| Formula | Symmetry | System | Method | Energy relative to the unstrained cell [meV/atom] | Uniaxial stress, positive in tension [GPa] |
|---|---|---|---|---|---|
| CoFe4 | Fmmm | uniaxial [010] strain of +2% | MACE-MPA-0 (machine-learned potential) | 4.141 | 5.660 |